compound; space group; case; method; surface energy σ [J m⁻²]
silver zinc aluminum sulfide (AgZn2AlS4); I-42m; (001) surface plane; r2SCAN; 0.6